Computed values

aqueous cleavage of the Si-As bond of Si(OH)3-AsH2 (a cluster model of arsenic-doped silicon) by F⁻, 3 added explicit waters, c(etchant) = 1 mol/L, along the associative path
functional: ωB97M-V/C-PCM//B3LYP-D4
remark: this method missed its lab check; the change with temperature is unreliable
log10 of the Eyring rate constant per bond (s⁻¹) at 80 °C and 1 M etchant: 6.0

amorphous In2O3, O atom (bonded to 4 In; 3.92 Å from the defect) at an O vacancy (charge +2; the missing O was bonded to 4 In; nearest metals In at 2.2 Å, In at 2.4 Å, In at 2.4 Å, In at 2.7 Å and In at 4.0 Å)
functional: r2SCAN
remark: such values missed their lab check; a learned potential made the glass
¹⁷O quadrupolar coupling constant C_Q: -1.78 MHz
electric field gradient asymmetry parameter: 0.83

AlN(0001), with NH2 on three in four of the top Al atoms and NH3 on the rest, reaction N-H* + Hf(MeCp)2Me2 → N-Hf(MeCp)2Me* + CH4 (with that N pulled off the surface in the product's settled form, so that the unit has no bond to the surface; Hf(MeCp)2Me2 = dimethylbis(methylcyclopentadienyl)hafnium), 1.00 nm² cell, gas at 10 Pa
functional: transition-state theory on ωB97M-V//r²SCAN+rVV10
remark: r2SCAN+rVV10 missed its lab check on sticking probabilities; a product has no bond to the surface, and might desorb; the polar slab has an unscreened field; the saddle covers only part of the step
log10 of net reaction events per site per second at 150 °C, disregarding competing reactions: -19.9
log10 of net reaction events per site per second at 250 °C, disregarding competing reactions: -16.5
log10 of net reaction events per site per second at 350 °C, disregarding competing reactions: -14.2
log10 of net reaction events per site per second at 450 °C, disregarding competing reactions: -12.5

Σ79 (11 1 6)[11-2] symmetric tilt grain boundary in bcc Mo
functional: r2SCAN
remark: not checked against measurements
W_sep: 4.38 J m⁻²

AlN (wurtzite), In content 16.7% of cation sites, (0001) film with ε_xx = ε_yy = 0% in the film plane, one Al₄₀In₈N₄₈ SQS supercell, all dipoles reversed together via the layered hexagonal structure
functional: HSE06 on r²SCAN+rVV10 geometries
theoretical E_g (at the transition state): 3.68 eV

fluorinated wurtzite-type ZnO(10-10) (restructured, F-bearing) after a surface HF uptake of 0.7 molecules/nm², lateral cell area of 1.34 nm²
functional: r²SCAN+rVV10
remark: a rebuilt layer, which a real surface needn't reach
mean q_Bader(O) before modification, lifted surface O bonded to 1 added H atoms: -1.28 e
mean q_Bader(O) after modification, lifted surface O bonded to 1 added H atoms: -1.21 e
mean interatomic distance r(O–Zn) in the unmodified structure for back bonds that remain intact when surface O binds 1 added H and is lifted: 2.008 Å
d_avg of uncleaved oxygen–zinc back bonds once the surface is modified (lifted surface O carrying 1 added H): 1.947 Å

amorphous In-Ga-O with In:Ga = 1:5, In atom (neighbours O at 2.13, 2.13, 2.14, 2.20, 2.23 and 2.27 Å; nearest metal Ga at 2.99 Å; 2.83 Å from the defect) at interstitial H (charge 0; as H on metal; nearest metals Ga at 2.2 Å, In at 2.8 Å, Ga at 2.8 Å, Ga at 3.0 Å and Ga at 3.1 Å)
functional: HSE06 on r²SCAN geometries
remark: a learned potential made the glass; the structure isn't a minimum in HSE06; this method's Ga and In couplings were 30 to 70% too small in two measured radicals; the isotropic part lacks core polarization; this form is never the stable one in HSE06
a_iso(¹¹⁵In): -52.1 MHz
smallest-magnitude principal value of the ¹¹⁵In hyperfine tensor: -51.1 MHz
¹¹⁵In hyperfine coupling tensor principal component (intermediate in magnitude): -51.3 MHz
¹¹⁵In hyperfine coupling tensor principal component (largest in magnitude): -53.8 MHz

Sc-on-Li substitutional defect at the 180° ferroelectric domain wall parallel to (11-20) in R3c LiNbO₃, Y-type wall, q = +2, defect at (0.25, 0.25, 0.25) in the rhombohedral cell of the paraelectric parent, 82 Å² of wall per defect
functional: HSE06 on r²SCAN+rVV10 geometries
remark: not checked against measurements
barrier to domain-wall motion in the defect-free reference, same wall area: 0.219 eV

amorphous In-Ga-O with In:Ga = 3:1, O atom (of a hydroxyl; neighbours In at 2.13 Å (which has 6 O), Ga at 2.20 Å (5 O), In at 2.25 Å (5 O); H at 0.972 Å; 0.97 Å from the defect) at interstitial H (charge +1; as a hydroxyl; nearest metals In at 2.8 Å, Ga at 2.9 Å, In at 2.9 Å, In at 3.1 Å and In at 3.1 Å)
functional: LAK ΔSCF on r²SCAN geometries
remark: a learned potential made the glass; includes a lasting rearrangement of the glass; without the cell's charged background, about 0.2 eV higher per unit of positive charge
oxygen 1s core-level binding energy minus its mean value in the film without defects: 1.67 eV

bare TiN(100), (1-ethyl-1,4-cyclohexadiene)(ethylbenzene)ruthenium adsorbed on a full inhibitor layer of aniline (bound by aniline → C6H6N* + ½ H2; 4.5 per nm²), less one molecule per cell,, 1.78 nm² cell
functional: transition-state theory on rev-vdW-DF2//r²SCAN+rVV10
remark: not checked against measurements; its electronic state is in doubt; with estimated vibrations
E_a(molecular desorption, 250 °C) in the Arrhenius rate law: 0.65 eV
log10 of the rate constant for non-dissociative desorption in s⁻¹ at 150 °C: 11.4
log10 of the rate constant for non-dissociative desorption in s⁻¹ at 250 °C: 12.9

gas-phase reaction Co(MeCp)(cod) + NH3 → Co(NH2)(cod) + MeCpH, cod: 1,5-cyclooctadiene
functional: CCSD(T)//PBE0-D3(BJ)
remark: not checked against measurements; the saddle lies below the separated products; the products need a change of spin; the barrier from the reactants' complex may be much higher
apparent enthalpy barrier of the single step at 298 K, relative to infinitely separated reactants: 227.5 kJ/mol

bare germanium (001) wafer surface, 2×1 reconstructed, reaction SiHCl3(g) → SiHCl2* + Cl* (dissociative adsorption; the two halves go to the two atoms of one dimer) at whichever two nearby dimer atoms give the lowest path (bare Ge and bare Ge), 2.56 nm² slab cell
functional: transition-state theory on rev-vdW-DF2//r²SCAN+rVV10
remark: r2SCAN+rVV10 missed its lab check on barriers
log rate (base 10, s⁻¹ per free site) with the gas at 1 Torr as the initial state, at 300 °C: -0.1
log rate (base 10, s⁻¹ per free site) with the gas at 1 Torr as the initial state, at 400 °C: 0.1
log rate (base 10, s⁻¹ per free site) with the gas at 1 Torr as the initial state, at 500 °C: 0.2
log10 k_ads→TS (k in s⁻¹) at 300 °C: 8.0
log10 k_ads→TS (k in s⁻¹) at 400 °C: 8.5
log10 k_ads→TS (k in s⁻¹) at 500 °C: 8.9